Simulation summary

When RhLaSbO6 [P312] is calculated with PBEsol+U (remark: without LO-TO splitting), the top zone-centre optical mode is 655 cm^-1.

When Sr2CoNbO6 [Fm-3m] is calculated with r2SCAN+U, the rms atomic displacement of strontium per Cartesian direction at 298 K is 0.078 Å, the rms atomic displacement of cobalt per Cartesian direction at 298 K is 0.048 Å, the rms atomic displacement of niobium per Cartesian direction at 298 K is 0.051 Å and the rms atomic displacement of oxygen per Cartesian direction at 298 K is 0.083 Å.

We ran DFT (r2SCAN) on Hf2N2Se [P63/mmc] and found that its mean on-site force constant Φii of Hf is 295 N/m, its mean on-site force constant Φii of N is 259 N/m and its mean on-site force constant Φii of Se is 134 N/m.

We ran HSE06 + spin-orbit coupling on n-type conduction in germanium monotelluride [Pnma] and found that its (PF/τ)_max (600 K, abs(S) ≥ 100 μV/K) is 23 ×10¹⁰ W/(m K² s) and its (PF/τ)_max (900 K, abs(S) ≥ 100 μV/K) is 52 ×10¹⁰ W/(m K² s).

We ran DFT (r2SCAN) on La2BaO4 [Fd-3m] (at 600 K) and found that its percentage ratio of third-order to harmonic forces under classical thermal sampling is 23, its percentage of the inverse lifetime of heat-carrying phonons due to four-phonon collisions is 8 and its coherence contribution to lattice thermal conductivity in percent is 13.

When cadmium sulphide [P63mc] is calculated with DFT (r2SCAN), the dE_g/dT due to thermal expansion at 300 K is -0.03 meV/K, the implicit (lattice dilation) part of the zero-point bandgap correction is -10 meV and the lattice-expansion term of the band-gap renormalisation at 300 K is -14 meV.

We ran hybrid DFT (HSE06) on VRe2O9 [Cmc21] and found that its high-frequency dielectric constant is 3.33, its refractive index (RI) is 1.82, its birefringence magnitude is 0.121, its electronic zero-frequency reflectivity R(0) is 0.085 and its αel is 18.6 Å³ per formula unit.

When RuCoLa2O6 [P21/c] is calculated with r2SCAN+U and HSE06, the high-frequency dielectric constant is 5.46, the ionic permittivity is 15.8, the refractive index (RI) is 2.34, the birefringence magnitude is 0.046, the electronic zero-frequency reflectivity R(0) is 0.161 and the αel is 17.9 Å³ per formula unit.

We ran DFT (r2SCAN) on U3O10H2 [P-1] and found that its rms atomic displacement of uranium per Cartesian direction at 298 K is 0.082 Å, its rms atomic displacement of oxygen per Cartesian direction at 298 K is 0.118 Å and its rms atomic displacement of hydrogen per Cartesian direction at 298 K is 0.200 Å.

We ran DFT (r2SCAN) on Hf5Si3 [P63/mcm] and found that its resistivity ρa at T = 300 K is 49 micro-ohm cm and its resistivity parallel to c at 300 K is 24 micro-ohm cm.

When Pd3S [Cmcm] is calculated with DFT (r2SCAN), the √⟨u_a²⟩ of Pd at 298 K is 0.083 Å, the r.m.s. amplitude of vibration of palladium parallel to the b axis at 298 K is 0.081 Å, the square root of the c-axis mean-square displacement (MSD) of Pd at 298 K is 0.118 Å, the √⟨u_a²⟩ of S at 298 K is 0.080 Å, the r.m.s. amplitude of vibration of sulfur parallel to the b axis at 298 K is 0.074 Å and the square root of the c-axis mean-square displacement (MSD) of S at 298 K is 0.090 Å.

We ran DFT (r2SCAN) on C4A3$ [I-4] (remark: signs depend on the cell's orientation) and found that its 63 component of the linear electro-optic tensor r is 0.78 pm/V, its 41 component of the linear electro-optic tensor r is 0.72 pm/V, its 13 component of the linear electro-optic tensor r is -0.53 pm/V and its 51 component of the linear electro-optic tensor r is -0.17 pm/V.

We ran r2SCAN + spin-orbit coupling on ScBiTe3 [R3m] (remark: The undoped crystal's own electrons and holes change the coefficient by 10 μV/K or more up to 10¹⁹ per cm³ at 300 K, up to 10¹⁹ at 600 K and up to 10²⁰ at 900 K, and the second set's often at heavier doping and lower temperature too. Those values hang on the gap, and on giving electrons and holes the same relaxation time. r2SCAN usually makes a gap too narrow. HSE06 gives these bands a gap of 0.03 eV) and found that its intrinsic a-axis conductivity per unit relaxation time (σa/τ) at T = 300 K is 0.88 ×10¹⁸ per Ω m s, its intrinsic a-axis conductivity per unit relaxation time (σa/τ) at T = 600 K is 2.3 ×10¹⁸ per Ω m s, its intrinsic a-axis conductivity per unit relaxation time (σa/τ) at T = 900 K is 4.4 ×10¹⁸ per Ω m s, its undoped conductivity σ along lattice vector c divided by scattering time τ at 300 K is 0.26 ×10¹⁸ per Ω m s, its undoped conductivity σ along lattice vector c divided by scattering time τ at 600 K is 0.71 ×10¹⁸ per Ω m s and its undoped conductivity σ along lattice vector c divided by scattering time τ at 900 K is 1.3 ×10¹⁸ per Ω m s.

When trilithium arsenate [Pmn21] is calculated with DFT (r2SCAN), the maximum longitudinal piezoelectric coefficient e33* is 0.71 C m⁻², the max. longitudinal piezo coefficient d is 7.6 pC/N, the largest shear piezoelectric strain coefficient is 9.8 pC/N, the hydrostatic charge coefficient dh (absolute value) is 0.6 pC/N, the longitudinal g_max is 126 mV m/N and the largest squared electromechanical coupling coefficient for thickness vibration is 6.9 %.

We ran DFT (r2SCAN) on Rb3B12H12I [R-3m] (remark: without LO-TO splitting) and found that its top zone-centre optical mode is 2595 cm^-1.

We ran DFT (r2SCAN) on La2NTeF [I-4m2] (remark: signs depend on the cell's orientation) and found that its clamped-ion electro-optic coefficient r51 is -2.32 pm/V and its clamped-ion electro-optic coefficient r13 is -2.09 pm/V.